Computed values

formula; symmetry; functional; result
cubic YNi₃Mn₄O₁₂; Im3̄; r2SCAN; magnetic moment per atom 0.35 μB/atom
Gd3In; Pm-3m; r2SCAN; "mass density 8.34 g/cc; decomposition energy ΔE_d (compound minus competing phases) -18 meV/atom; E_coh 4.00 eV atom⁻¹; DOS at E_F 0.73 per eV per atom"
hexagonal ErPtSi; P6̄2m; PBE; atomic volume 18.0 Å³/atom
cubic Cs₃SbTe₄; I4̄3m; r2SCAN; magnetic moment per atom 0.00 μB/atom